Within transition-state theory on HSE06-D3(BJ)//r²SCAN+rVV10, the etch step *HfCl2 + *O + HF(g) + HF(g) → *HfCl2-F + *O-H + HF(g), where F is shared with Hf (HF splitting its H-F bond over HfCl2 and O, with a second HF as the proton's relay) on monoclinic HfO2(-111) after chlorination, carrying 2.3 terminal Cl/nm² and 6.9 bridging Cl/nm² (at a site where one Hf atom starts bonded to O at 1.98, O at 2.03, O at 2.06, O at 2.17, O at 2.31, Cl at 2.42, Cl at 2.73 Å, 1.31 nm² cell) (remark: not checked against measurements; a higher saddle may lie on the way; includes the strain of a crowded layer) is found to have a log10 of the rate coefficient in s⁻¹ for crossing the activation barrier from the adsorbed state, 25 °C of -13.4, a log10 of the rate coefficient in s⁻¹ for crossing the activation barrier from the adsorbed state, 250 °C of -3.3 and a log10 of the rate coefficient in s⁻¹ for crossing the activation barrier from the adsorbed state, 600 °C of 2.1.
t-phase ZrO2 (P42/nmc) with 6.25% La (cation-site basis) and 1.56% compensating O vacancies (O-site basis) (in-plane lattice fixed to the polar phase's (111) plane at 0% biaxial strain, most stable orientation of this phase, one Zr30La2O63 special quasirandom structure) was studied in HSE06 on r²SCAN+rVV10 geometries (remark: not checked against measurements), where its ΔE_HOMO relative to the polar Pca2_1 film, aligned at the anions equals -0.03 eV and its CBM position referenced to the CBM of the polar Pca21 film, using anion alignment equals 0.57 eV.
Within r²SCAN+rVV10//rev-vdW-DF2, AlH3(N(CH3)3) adsorbed on Rh(111) precovered with 1.3 hfac per nm² (1.57 nm² cell, hfac: hexafluoroacetylacetonate) (remark: the same calculation in rev-vdW-DF2 missed its lab check on clean surfaces; it may split as it lands; the slab's lower magnetic state isn't used) is found to have an adsorption energy (negative values indicate binding) of -5.20 eV.
The etch step O2(g) → 2 O (each on 3 Ta) (O2 breaking its O-O bond) on bare θ-TaN(0001), Ta-terminated (cell area 0.89 nm²) was studied in rev-vdW-DF2//r²SCAN+rVV10 (remark: not checked against measurements; its electronic state is in doubt; the surface is metastable, as it has a lower form), where its product energy with respect to the separated reactants equals -11.05 eV.
The Si_Zr–Si_Zr pair in baddeleyite (ZrO2) (charge +1, C1 symmetry, local vibrational mode: the 3rd highest of 3, mainly a stretch of O-Si) was studied in DFT (r2SCAN) (remark: its lab check passed, but had no case like this), where its vibrational frequency in the harmonic approximation equals 869 cm-1, its vibrational wavenumber in the harmonic approximation using a cell with 72 sites and a single k point equals 869 cm-1, its harmonic vibrational wavenumber with ³⁰Si substituted for ²⁸Si at both Si atoms of the defect equals 866 cm-1 and its harmonic vibrational frequency with ¹⁸O substituted for ¹⁶O at an O site 1.66 Å from the defect Si atom equals 841 cm-1.
Within hybrid DFT (HSE06), V_Si near the interface in SiO2/4H-SiC model 3, with SiO2 on both polar faces (0.6 Å into the 4H-SiC from interface 1, the Si face, (0001), of 4H-SiC against SiO2, at a site bonded to 3 C + 1 O, Fermi level at the VBM of 4H-SiC, against Si) (remark: one site in one model; the defect moves or rebonds away from this site; includes a wider rearrangement of the stack; its rebonding leaves an atom further out short of a bond; a broken-symmetry spin state; not checked against measurements) is found to have a formation energy, charge state +1 of 5.30 eV.
Within hybrid DFT (HSE06), a Si atom (bonded to 3 N at 1.71 to 1.81 Å; 3.4 Å from the defect's centre; 5.7 Å into the amorphous Si3N4 from the other interface) at an N vacancy (charge 0; spin moment 1 μB; 5.8 Å into the amorphous Si3N4 from the interface) in a stack of SiO2 with an underlying Si3N4 layer (remark: one small model of the interface; atoms move off their sites; a lower structure may be missing) is found to have a ground-state intrinsic atomic orbital (IAO) charge on the silicon atom of 1.10 e.
Within hybrid DFT (HSE06), Au_Ga in ordered Ga0.875Al0.125As (space group F-43m, No. 216) (chemically ordered alloy, 4a site, 4 As neighbors, mean bond length 2.46 Å) (remark: may be too deep) is found to have a zero-phonon line for hole capture in charge state -2 of 0.89 eV, a relaxation energy for hole capture in charge state -2 of 0.11 eV, a mean phonon energy Eph for capture of a hole by the -2 charge state of 23 meV, a Huang–Rhys factor (lower bound) for hole capture in the -2 charge state of 4.8, a classical hole capture barrier (q = -2) of 1.36 eV and a peak emission energy Eem for hole capture at charge -2 (if radiative) of 0.78 eV.
the reaction Al(CH3CH(CH2)CH3)3* + ZrCl4* → Al(CH3CH(CH2)CH3)3Cl* + ZrCl3* on Al-terminated D023-ZrAl3(110) was studied in rev-vdW-DF2 (remark: a reactant or product has no intact minimum), where its dTS(Zr-Cl), breaking bond equals 3.48 Å, its transition-state Al–Cl distance for the bond being formed equals 3.27 Å, its magnitude of the imaginary vibrational wavenumber at the saddle point, slab kept rigid equals 15 cm-1 and its q_ads(TS), net Bader charge equals -1.58 e.
Within DFT (r2SCAN), Ar_i in ordered Hf0.5Zr0.5O2 (space group P2_1, No. 4) (atomically ordered alloy) (remark: this charge state isn't settled) is found to have a net atomic charge of Ar from Bader analysis, defect charge state +4 of -0.02 e, a net atomic charge of Ar from Bader analysis, defect charge state -1 of -0.04 e, a net atomic charge of Ar from Bader analysis, defect charge state -2 of -0.04 e and a net atomic charge of Ar from Bader analysis, defect charge state -4 of -0.06 e.
Within rev-vdW-DF2, the reaction Mo(N(CH3)2)4* → Mo(CH3NCH2)(N(CH3)2)3* + H* on Si-terminated tetragonal MoSi2(112) precovered with 4.8 I per nm² (A = 1.65 nm²) (remark: the layer rearranges into a higher form than its reference, and a lower one may exist) is found to have a dTS(C-H), breaking bond of 1.69 Å, a magnitude of the imaginary vibrational wavenumber at the saddle point, slab kept rigid of 403 cm-1, a q_ads(TS), net Bader charge of 0.33 e and a ΔE_ZPE‡ for the forward reaction of -0.15 eV.
the reaction VCl3(NiPr2)(g) → VCl3(g) + NiPr2(g) was studied in ωB97M-V//ωB97X-D3(BJ) (remark: not checked against measurements), where its bond cleavage energy at 0 K equals 2.64 eV.
Within r²SCAN+rVV10, one H2O molecule in amorphous Y2Si2O7 (at one cell's bottleneck, centred 1.05 Å from the nearest atom of the undisturbed glass, closest contact H to O 1.55 Å, at the transition state) (remark: a learned potential made the glass; bonds of the glass change; for the intact gas, which may also react with the glass; what the saddle joins is unconfirmed; the barrier is only a lower bound for its path; a lower path may be missing) is found to have a Bader charge q_mol of the molecule of -0.03 e, a length of the molecule's longest bond of 1.002 Å, a maximum atomic displacement of the glass of 1.46 Å and a strain energy of the glass network of 2.33 eV.
Within r²SCAN+rVV10//rev-vdW-DF2, the step Ti(N(CH3)2)2(NH3)Cl2* → Ti(N(CH3)2)2(NH3)Cl* + Cl* on the (100) facet of TiN with mixed N–Ti termination (remark: the same calculation in rev-vdW-DF2 missed its lab check) is found to have an activation barrier relative to the adsorbed reactant of 0.98 eV.
Within binary-encounter-Bethe (BEB) theory on Hartree-Fock orbitals with an ωB97M-V threshold, gaseous Al(iPr)Cl2 (name: dichloro(isopropyl)aluminium) (remark: this method missed its lab check) is found to have a peak electron-impact TICS of 16.7 Å².
The Si_As–Si_As pair in zincblende GaAs (charge state 0) was studied in DFT (r2SCAN) (remark: the ground state's spin is unsure), where its atoms-in-molecules (AIM) charge of one arsenic atom 6.0 Å from the defect's center equals -0.64 e.
Within HSE06 ΔSCF on r²SCAN+rVV10 geometries, a C atom (in C4H11O3Si; bonded to 3 H and C; one of 2 alike) of the adsorbed product of the step O-Si(OEt)3* + H2O → O-Si(OH)(OEt)2* + EtOH (earlier: Si(OEt)4 binds at O-H and loses OEt as EtOH) on amorphous InGaZnO4 with a surface OH density of 6.9 nm⁻² (at a coverage of 0.86/nm²) (remark: its lab check passed, but had no case like this; one small patch, and a learned potential made the glass; the surface is metastable, as it has a lower form; the product may have lower forms) is found to have a C 1s core ionization energy (relative to the vacuum level of the surface with no adsorbate, calibrated using one experimental peak) of 289.20 eV.
Within r²SCAN+rVV10, the reaction Ge-Se + H2S → Ge-SH + H-Se of one molecule with one Ge-Se bond in amorphous GeSe2 network (at one 2.39 Å bond picked as typical, with the attacked Ge bonded to 4 Se, and the leaving Se to 1 Se and 1 Ge at an angle of 102° to the bond) (remark: barely checked against measurements; a learned potential made the glass; probably about 0.2 eV too low, to judge by coupled cluster on molecules; the highest of 3 saddles; includes a lasting rearrangement of the glass) is found to have a TS energy (relative to the isolated molecule and bare glass) of 1.39 eV.
Within r²SCAN+rVV10 on rescaled rev-vdW-DF2 geometries, the Al-terminated (001) surface of θ-CuAl2 with one first-layer Al atom replaced by Sc (remark: the same calculation in rev-vdW-DF2 missed its lab check on pure metals; run without spin, though it may be magnetic) is found to have an E_f(Sc_Al) with respect to solid Sc and Al of -0.84 eV and an impurity segregation energy, E(this site) − E(same site type 4.7 Å deep) of -0.02 eV.
Within LAK ΔSCF on r²SCAN geometries, an O atom (neighbours Zn at 2.02 Å (which has 4 O), In at 2.04 Å (4 O), Zn at 2.13 Å (4 O), In at 2.23 Å (6 O); 2.51 Å from the defect) at an O vacancy (charge +2; the missing O was bonded to 2 In and 2 Zn; nearest metals In at 2.1 Å, Zn at 2.2 Å, In at 2.6 Å, Zn at 2.8 Å and In at 3.4 Å) in amorphous In-Ga-Zn-O (In:Ga:Zn = 5:1:3) (remark: not checked against measurements; a learned potential made the glass; without the cell's charged background, about 0.2 eV higher per unit of positive charge) is found to have a core-electron binding energy shift ΔCEBE of O 1s from the O mean in the defect-free film of 0.69 eV.
Within HSE06 on r²SCAN geometries, an O atom (bonded to 1 In, 1 Ga and 2 Zn at 1.94 to 2.27 Å) in amorphous In-Ga-Zn-O (In:Ga:Zn = 2:3:1) (sample 6, generated by quenching, no defect introduced) (remark: such values missed their lab check; a learned potential made the glass; the sign means little, as η is near 1) is found to have a ¹⁷O QCC (C_Q) of 1.80 MHz.
The reaction Al-O + HF → Al-F + H-O of one molecule with one Al-O bond in amorphous LaAlO3 (at one 1.79 Å bond picked as typical, with the attacked Al bonded to 4 O, and the leaving O to 2 Al and 1 La at angles of 93° and 126° to the bond) was studied in r²SCAN+rVV10 (remark: a learned potential made the glass; other bonds change too; the molecule falls apart with no barrier; the attacked bond doesn't fully break; includes a lasting rearrangement of the glass), where its change in zero-point energy on reaction (from the free molecule and the empty glass) equals 0.09 eV.
Within r²SCAN ΔSCF on r²SCAN+rVV10 geometries, an N atom (in NH2; bonded to 2 H, and to 2 Zn of the surface) of the adsorbed product of the step OH* + NH3 → NH2* + H2O on (0001) face of wurtzite-structure ZnO after hydroxylation, carrying 5.6 OH bridges per nm² (at a coverage of 0.92/nm²) (remark: not checked against measurements; the slab has an unscreened polarization field; the product may have lower forms) is found to have a N 1s core-level shift with respect to N bound to 3 H atoms in gaseous NH3 of -4.26 eV, an initial-state contribution to the nitrogen 1s chemical shift from nitrogen with 3 bonded hydrogen neighbours in NH3 vapour of -1.19 eV and a N 1s final-state shift (screening part only) vs. N bonded to 3 H in NH3(g) of -3.07 eV.
initially clean rutile GeO2(110) with 0.9 adsorbed HF molecules per nm² (cell area 1.07 nm²) was studied in HSE06//r²SCAN+rVV10 (remark: sensitive to the slab's thickness), where its energy of the highest occupied electronic state in the slab's upper half, with the vacuum level at zero equals -9.08 eV and its conduction band edge of the slab's upper half on the absolute (vacuum) scale equals -5.50 eV.